Calculated properties

ScZrCN [R3m] by r²SCAN => net spin moment 0.0 μB/atom
ErLuH2O2 [P-4m2] by r²SCAN (remark: 4f moments left out) => net spin moment 0.0 μB/atom
monoclinic VMo3O11F [Pc, No. 7] by r²SCAN => net spin moment 0.0 μB/atom
rhombohedral Y6Sc7Te8Se6 [R-3, No. 148] by r²SCAN => net spin moment 0.0 μB/atom
Co3Ge2 [Pnma] by r²SCAN => net spin moment 0.0 μB/atom
tetragonal Bi2BeB2O7 [P-421m, No. 113] by r²SCAN+rVV10 => net spin moment 0.0 μB/atom
monoclinic KSbP2S6 [P21, No. 4] by r²SCAN => net spin moment 0.0 μB/atom
B2 MnNi by r²SCAN => net spin moment 2.4 μB/atom
orthorhombic WTe2 [Pnma, No. 62] by r²SCAN => net spin moment 0.0 μB/atom
cubic Fe4Co3Al [Im-3m, No. 229] by r²SCAN => net spin moment 2.1 μB/atom
LiCoPd2Be14 [P3m1] by r²SCAN => net spin moment 0.0 μB/atom
tetragonal AgZnIn4 [P4/nbm, No. 125] by r²SCAN => net spin moment 0.0 μB/atom
BaSn2TeSe2 [P-3m1] by r²SCAN+rVV10 => net spin moment 0.0 μB/atom
orthorhombic YTe2Se [Cmcm, No. 63] by vdW-DF3-opt2 => net spin moment 0.0 μB/atom
hexagonal HfRhBi [P63mc, No. 186] by r²SCAN+rVV10 => net spin moment 0.0 μB/atom
rhombohedral ordered Sn0.75Ge0.25O [R3, No. 146] by r²SCAN+rVV10 => net spin moment 0.0 μB/atom
orthorhombic Sc2OsB2 [Cmmm, No. 65] by r²SCAN => net spin moment 0.0 μB/atom
tetragonal FeCo2 [I4/mmm, No. 139] by r²SCAN => net spin moment 2.2 μB/atom
hexagonal Ca6FeN5 [P63/mcm, No. 193] by r²SCAN => net spin moment 0.0 μB/atom
cobaltite (CoAsS) by r²SCAN+rVV10 => net spin moment 0.0 μB/atom
cubic Pb6ZrTe8 [Fm-3m, No. 225] by r²SCAN+rVV10 => net spin moment 0.0 μB/atom
monoclinic SiO2 [C2/c, No. 15] by PBE0 => net spin moment 0.0 μB/atom
cubic TiFeRuSi [F-43m, No. 216] by r²SCAN => net spin moment 0.0 μB/atom
Cs3KRe2N6 [Aem2] by r²SCAN => net spin moment 0.0 μB/atom